Simulation summary

| Compound | System | Method | Remark | Result |
|---|---|---|---|---|
| (101) surface of α-cristobalite SiO$_{2}$ with a single-silanol density of 4.9 nm⁻² | Hf atom (in C8H13HfO; bonded to O and 6 C, and to O of the surface) of the adsorbed product of the step O-H* + Hf(MeCp)2Me(OMe) → O-Hf(MeCp)Me(OMe)* + MeCpH, coverage 0.61 per nm² | HSE06 ΔSCF on r²SCAN+rVV10 geometries | not checked against measurements; the product may have lower forms; less sure for a transition metal in a compound | core-level Hf 4f7/2 binding-energy shift (relative to Hf bonded to O and 11 C in gaseous Hf(MeCp)2Me(OMe)) 0.78 eV |
| amorphous HfO2 with 6.7 OH per nm² | surface Hf atom (bonded to 6 O, and to Cl of the adsorbate; 3.1 Å below the adsorbate-free surface's top heavy atom) beside intact adsorbed HfCl4, coverage 0.84 per nm² | r²SCAN ΔSCF on r²SCAN+rVV10 geometries | its lab check passed, but had no case like this; one small patch, and a learned potential made the glass; less sure for a transition metal in a compound | core-level Hf 4f7/2 binding-energy shift (relative to the substrate's own line) 0.56 eV; initial-state part of the Hf 4f7/2 shift (relative to the substrate's own line) 0.53 eV; final-state (screening) part of the Hf 4f7/2 shift (relative to the substrate's own line) 0.03 eV |